crystal	theory	remark	result
KAs(001)/monoclinic HfO2(11-1)	r2SCAN+rVV10	-	interface separation energy 0.437 J/m^2; shortest nearest-neighbor distance across the interface 2.61 Å; dipole-induced potential shift at the interface -1.15 eV
Ni(111)/Ni3B(010)	r2SCAN+rVV10	-	interface separation energy 4.73 J/m^2; shortest nearest-neighbor distance across the interface 2.01 Å; contact potential difference Φ(film) − Φ(substrate) -0.316 eV
Rb2S5(001) deposited on SnO2(110)	r2SCAN+rVV10 with HSE06 band edges	-	band offset VBM(film) − VBM(substrate) 1.19 eV; band offset CBM(film) − CBM(substrate) 1.10 eV
ZnIn2Se4(100)/ZnGa2O4(100)	r2SCAN+rVV10	-	interface separation energy 1.17 J/m^2; shortest nearest-neighbor distance across the interface 1.94 Å
Au(110)/PrNbO4(010), lattice match 3	r2SCAN+rVV10 with HSE06 band edges	this method failed a lab check: a barrier's change between two metals on one substrate; 4f levels left out	electron barrier height 1.60 eV; hole barrier height 3.64 eV
C2/m CuAl(11-2) on P42/nmc ZrO2(100)	r2SCAN+rVV10 with HSE06 band edges	this method failed a lab check: a barrier's change between two metals on one substrate	electron barrier height 1.08 eV; hole barrier height 4.61 eV
PbZrO3(011)/MgCN2(11-20)	r2SCAN+rVV10	-	interface separation energy 1.01 J/m^2; shortest nearest-neighbor distance across the interface 1.91 Å; dipole-induced potential shift at the interface 0.557 eV
Mo0.5W0.5Se2/HfSSe bilayer	r2SCAN+rVV10 with HSE06 band edges	this method failed a lab check: barrier for holes	band offset VBM(bottom layer) − VBM(top layer) -0.732 eV
VH2(111)/NiCl2(0001)	r2SCAN+rVV10 with HSE06 band edges	this method failed a lab check: a barrier's change between two metals on one substrate	electron barrier height 1.19 eV; hole barrier height 3.05 eV
TmTl(111)/Rb2Te(111)	r2SCAN+rVV10	this method failed a lab check: work of separation	interface separation energy 0.491 J/m^2
In(101)/hexagonal NbN(10-12), lattice match 3	r2SCAN+rVV10	-	interface separation energy 2.55 J/m^2; shortest nearest-neighbor distance across the interface 2.88 Å; contact potential difference Φ(film) − Φ(substrate) -0.112 eV
Tl(0001)/Rb2Te(111)	r2SCAN+rVV10	this method failed a lab check: work of separation	interface separation energy 0.325 J/m^2
Al0.6875Ga0.3125As0.6875P0.3125–GaAs heterointerface, (110) orientation, at the in-plane lattice constant of GaAs	HSE06+SOC	-	band offset CBM(second layer) − CBM(first layer) -0.154 eV; band offset VBM(first layer) − VBM(second layer) -0.503 eV; computed energy gap of the first layer 1.96 eV; computed energy gap of the second layer 1.30 eV
AlB2-type YSi2(10-10)/TeO3(12-32)	r2SCAN+rVV10	this method failed a lab check: work of separation	interface separation energy 3.98 J/m^2
ZnS–ZnSe heterointerface, (001) orientation, at the in-plane lattice constant of ZnS0.5Se0.5	HSE06+SOC	-	band offset CBM(second layer) − CBM(first layer) -0.194 eV; band offset VBM(first layer) − VBM(second layer) -0.661 eV; computed energy gap of the first layer 3.18 eV; computed energy gap of the second layer 2.33 eV
Cu3Au(110)/Mg3Nb6O11(11-20)	r2SCAN+rVV10	-	shortest nearest-neighbor distance across the interface 1.91 Å; dipole-induced potential shift at the interface 1.22 eV
Ni(111)/AlInN2(010) [wurtzite (10-10)]	r2SCAN+rVV10 with HSE06 band edges	this method failed a lab check: a barrier's change between two metals on one substrate	electron barrier height 0.788 eV; hole barrier height 1.73 eV
LaOI/Sb2Te3 bilayer	r2SCAN+rVV10 with HSE06 band edges	this method failed a lab check: barrier for holes	band offset VBM(bottom layer) − VBM(top layer) 1.83 eV
AlInAs2(112) [zincblende (110)] deposited on Ba2ZnO3(001), lattice match 3	r2SCAN+rVV10 with HSE06 band edges	-	band offset VBM(film) − VBM(substrate) 1.97 eV; band offset CBM(film) − CBM(substrate) -1.10 eV
Pt(111)/RbDyS2(10-14)	r2SCAN+rVV10	-	shortest nearest-neighbor distance across the interface 2.35 Å; dipole-induced potential shift at the interface 2.45 eV
Co2Al9(001)/Ba2ZnN2(110)	r2SCAN+rVV10	-	shortest nearest-neighbor distance across the interface 1.90 Å; dipole-induced potential shift at the interface 2.26 eV
Fm-3m Na2Se(110) on I-42d CuGaSe2(110), fit 2	r2SCAN+rVV10	-	interface separation energy 0.525 J/m^2; shortest nearest-neighbor distance across the interface 2.41 Å; dipole-induced potential shift at the interface -1.36 eV
Fm-3m Ba2MgWO6(100) on Fm-3m BaO(100)	r2SCAN+rVV10	-	interface separation energy 2.72 J/m^2; shortest nearest-neighbor distance across the interface 1.99 Å; dipole-induced potential shift at the interface 2.46 eV
ZnO–Mg0.125Zn0.875O heterointerface, (0001) orientation, at the in-plane lattice constant of ZnO	HSE06+SOC	this method failed a lab check: barrier for holes	band offset VBM(first layer) − VBM(second layer) 0.104 eV